First-principles data

When Y2Zn2NiPtGe4 (C222, #21) is calculated with WC (remark: doubtful: it includes the strain energy of another functional's geometry), the formation energy is -0.66 eV/atom.
When La2LuSnN (P4/mmm) is calculated with AM05, the density of states within about 0.2 eV of the Fermi level is 0.786 states/eV per atom.
When NiCoO2 (R-3m, #166) is calculated with HISS, the density of states within about 0.2 eV of the Fermi level is 0.074 states/eV per atom.
When La3Hg2 (I4/mmm) is calculated with PBEsol, the elastic constant C33 is 52.91 GPa, the elastic constant C44 is 27.18 GPa, the Poisson's ratio (Hill average) is 0.283, the longitudinal speed of sound in a polycrystal is 2.607 km/s, the transverse speed of sound in a polycrystal is 1.435 km/s and the elastic Debye temperature is 155.3 K.
We ran HSE06 on Mn2FeGa (P4/mmm, #123) (remark: doubtful: it relaxed to a cell whose proportions differ from the given one's by over 8%) and found that its density of states within about 0.2 eV of the Fermi level is 0.278 states/eV per atom, its spin polarisation near the Fermi level is -8.08 %, its shear modulus (Hill average) is 62.26 GPa, its Young's modulus (Hill average) is 151.0 GPa, its elastic constant C11 is 143.2 GPa and its elastic constant C12 is 48.70 GPa.
We ran PET-OMat-S (machine-learned potential) on Na2CaCl4 (Cmmm) and found that its lowest optical phonon at the zone centre (negative if imaginary) is 59.01 cm⁻¹.
We ran SevenNet-0 (machine-learned potential) on InGa2AlSb2As2 (Cm) (-3% uniaxial strain along [001], other dimensions held) and found that its energy relative to the unstrained cell is 6.042 meV/atom and its uniaxial stress, positive in tension is -2.308 GPa.
We ran PBEsol on K2YBiS4 (P2/m, #10) (remark: without LO-TO splitting) and found that its highest zone-center phonon is 262 cm-1.
When TaPtSe3Te (Cm, #8) (ε_biax = -2.4% in the (100) plane) is calculated with r²SCAN+D3(BJ), the lowest optical phonon at the zone centre (negative if imaginary) is 72.93 cm⁻¹.
When NaRhS2 (R-3m) is calculated with r2SCAN, the lattice constant a is 3.609 Å, the lattice constant c is 18.77 Å, the density is 4.471 g/cm³ and the mean distance to the nearest neighbour is 2.512 Å.
We ran vdW-DF on LuScSe2BrCl (Pmm2, #25) and found that its computed band gap is 1.56 eV.
We ran PBEsol on chalcopyrite MgSnP2 (remark: doubtful) and found that its mean electronic relative permittivity is 9.451 and its long-wavelength refractive index (mean over directions) is 3.074.
When K2ZnS2 (Ibam, #72) is calculated with PET-OMAD-S (machine-learned potential) (remark: without LO-TO splitting), the highest zone-center phonon is 302 cm-1.
We ran HSE06 on Mo6GeSi (Pm-3, #200) and found that its formation energy is -0.25 eV/atom.
When CuInGa4S8 (P-42m) is calculated with SG4, the hole mass (harmonic mean over directions) is 1.280 m_e.
When Sc3InS (Pm-3m) is calculated with optB86b-vdW, the density of states within about 0.2 eV of the Fermi level is 0.551 states/eV per atom.
We ran GFN1-xTB (tight binding) on white tin (elemental tin) (+3% uniaxial deformation along [110], cell otherwise fixed) and found that its energy relative to the unstrained cell is 9.856 meV/atom and its uniaxial stress, positive in tension is 4.641 GPa.
We ran PBEsol+DMFT on rutile-type ruthenia (-2.25% biaxial (001) strain at constant perpendicular cell length) and found that its largest lasting moment of a d shell in the paramagnet is 0.504 μB, its largest instantaneous moment of a d shell is 1.613 μB and its mass enhancement of the quasiparticles is 1.523.
We ran PBEsol on MoNiCu (I4mm, #107) and found that its lowest optical phonon at the zone centre (negative if imaginary) is 165.1 cm⁻¹.
When MnFe2Pt (R-3m, #166) (constrained to the MnFe2Ni lattice) is calculated with rev-vdW-DF2 (remark: doubtful), the magnetic moment is 0.77 μB/atom.
We ran r2SCAN on Mg5CdTe6 (P31m, #157) (remark: without LO-TO splitting) and found that its highest zone-center phonon is 262 cm-1.
We ran DD-RSH-CAM on zinc orthosilicate phase III and found that its computed smallest direct gap is 7.089 eV. In experiments on Zn2SiO4 (willemite, R-3), the band gap is 5.4 eV.
We ran LDA on HfTiMoNi (P4mm) (on the lattice of HfTiMoPd) and found that its density of states within about 0.2 eV of the Fermi level is 0.872 states/eV per atom and its mean Fermi velocity is 3.159 10⁵ m/s.
We ran r2SCAN on Fe2Pt3 (I4/mmm, #139) and found that its lowest optical phonon at the zone centre (negative if imaginary) is 66.50 cm⁻¹.
We ran r2SCAN on Ag4S3O3 (P1, #1) and found that its lattice constant a is 4.194 Å, its lattice constant b is 5.941 Å, its lattice constant c is 7.326 Å, its density is 5.697 g/cm³, its mean distance to the nearest neighbour is 2.115 Å and its shortest distance from O to its first shell of neighbours is 1.991 Å.
We ran HISS on MgCu3B (Amm2) and found that its volume is 12.7 Å³/atom.
When MgB2C2 (Pnnm, #58) is calculated with r²SCAN+D3(BJ)-ATM (remark: without LO-TO splitting), the highest zone-center phonon is 1171 cm-1.
When NaMgAs (F-43m, #216) (constrained to the NaMgSb lattice) is calculated with r2SCAN, the mean distance to the nearest neighbour is 3.003 Å and the mean distance from the As site to its 8 nearest neighbours is 3.003 Å.
We ran PBEsol on BaAg2Al (R-3m, #166) and found that its elastic Debye temperature is 203.5 K.
When Mo6AlSn (Pm-3, #200) is calculated with PBEsol, the formation energy is -0.11 eV/atom.
We ran r2SCAN on CsRbHgO2 (I4mm, #107) (remark: without LO-TO splitting) and found that its highest zone-center phonon is 615 cm-1.
When BaB2SiSe6 (P1) is calculated with PBEsol, the volume is 21.9 Å³/atom.